Computed values

optPBE-vdW run on tetragonal Sr₄IrPt₃Si₄ in I-42m finished: density of states within about 0.4 eV of the Fermi energy = 0.521 states/eV per atom
r2SCAN run on tetragonal Sr₂Ag₃GaAl₄ in P-4m2, Zr_Sr defect, with 12.5% zirconium finished: density of states within about 0.4 eV of the Fermi energy = 0.403 states/eV per atom